At the HSE06 level, Ge on Al's site next to Mg on Al's site in wurtzite AlN (P63mc) (charge -1, spin 1/2, about C1 symmetry, nucleus: Mg with 4 N at 2.02 to 2.06 Å, part of the defect, 3.24 Å from the atom with the most spin) (remark: this charge is never the stable one; the isotropic part lacks core polarization) shows a ²⁵Mg principal hyperfine coupling constant of smallest magnitude of 0.04 MHz, an intermediate-magnitude principal value of the ²⁵Mg hyperfine tensor of 0.07 MHz and a ²⁵Mg principal hyperfine coupling constant of largest magnitude of -0.12 MHz.